DFT results

monoclinic ordered Sc<sub>0.375</sub>In<sub>0.25</sub>Al<sub>0.375</sub>N (No. 10), neutral N vacancy (V<sub>N</sub>) (site 1 of 3), vs. pure elements, 32 atoms/cell / r²SCAN / E<sub>form</sub> 4.78 eV
Ti3B2 (P4/mbm), neutral B vacancy, 30-atom cell, B-rich / HSE06 (remark: doubtful: it includes the strain energy of another functional's geometry) / E<sub>form</sub> 2.90 eV
trigonal ordered Cd<sub>0.5</sub>Zn<sub>0.5</sub>S<sub>0.75</sub>Se<sub>0.25</sub> (No. 156), neutral interstitial Xe (Xe<sub>i</sub>), vs. pure elements, 32 atoms/cell / LDA (remark: doubtful: it includes the strain energy of another functional's geometry) / E<sub>form</sub> 4.01 eV
monoclinic BaGdCl<sub>5</sub> (No. 15), neutral Cl vacancy (V<sub>Cl</sub>) (site 1 of 3), vs. pure elements, 28 atoms/cell / SevenNet-l3i5 (machine-learned potential) / E<sub>form</sub> 2.67 eV
trigonal Mg<sub>3</sub>AgZn<sub>8</sub> (No. 156), neutral Mg vacancy (V<sub>Mg</sub>) (next to 3 Ag, 1 Mg and 12 Zn), vs. pure elements, 36 atoms/cell / PBEsol / E<sub>form</sub> 1.31 eV
monoclinic Y<sub>6</sub>C<sub>3</sub>Se<sub>2</sub> (No. 12), neutral interstitial B (B<sub>i</sub>), vs. pure elements, 33 atoms/cell / LDA (remark: doubtful: it includes the strain energy of another functional's geometry) / E<sub>form</sub> 0.78 eV
MgMnBi2S4Cl2 (C2/m), neutral Cl interstitial, 30-atom cell, from the pure elements / PET-OMat-S (machine-learned potential) (remark: not the ground state) / E<sub>form</sub> 0.29 eV
triclinic ordered Sn<sub>0.2</sub>Ge<sub>0.6</sub>Si<sub>0.2</sub> (No. 1), neutral Sn on the Ge site (Sn<sub>Ge</sub>) (next to 1 Si and 3 Sn), vs. pure elements, 30 atoms/cell / r²SCAN / E<sub>form</sub> 0.60 eV
trigonal SnPtSSe<sub>3</sub> (No. 156), neutral Pt vacancy (V<sub>Pt</sub>), vs. pure elements, 24 atoms/cell / r2SCAN+D3(BJ) / E<sub>form</sub> 3.72 eV
trigonal Cd<sub>4</sub>HgZnS<sub>6</sub> (No. 156), neutral Cd vacancy (V<sub>Cd</sub>) (site 4 of 4), vs. pure elements, 36 atoms/cell / MACE-MPA-0 (machine-learned potential) / E<sub>form</sub> 3.00 eV
orthorhombic Ca<sub>6</sub>Pt<sub>5</sub>Au (No. 71), neutral Ca vacancy (V<sub>Ca</sub>) (next to 2 Au, 6 Ca and 6 Pt), vs. pure elements, 24 atoms/cell / PBEsol / E<sub>form</sub> 2.51 eV
tetragonal La<sub>2</sub>Co<sub>4</sub>Ge<sub>3</sub>As (No. 99), neutral Ge on the Co site (Ge<sub>Co</sub>) (next to 2 As and 2 Ge), vs. pure elements, 30 atoms/cell / PET-OMat-S (machine-learned potential) / E<sub>form</sub> 1.43 eV
ScPd5Sb (P4/mmm), neutral Sc-on-Sb antisite, 28-atom cell, from the pure elements / PBEsol / E<sub>form</sub> 0.02 eV
rhombohedral Y<sub>2</sub>Ru<sub>3</sub>Cu (No. 166), neutral Y on the Cu site (Y<sub>Cu</sub>), vs. pure elements, 24 atoms/cell / LDA (remark: doubtful: it includes the strain energy of another functional's geometry) / E<sub>form</sub> 1.01 eV
monoclinic TaWMoSe<sub>6</sub> (No. 8), neutral Se vacancy (V<sub>Se</sub>) (site 1 of 6), vs. pure elements, 27 atoms/cell / optPBE-vdW (remark: doubtful: it includes the strain energy of another functional's geometry) / E<sub>form</sub> 2.54 eV
trigonal Al<sub>3</sub>NP<sub>2</sub> (No. 156), neutral P on the Al site (P<sub>Al</sub>) (site 2 of 6), vs. pure elements, 36 atoms/cell / MACE-MPA-0 (machine-learned potential) / E<sub>form</sub> 1.90 eV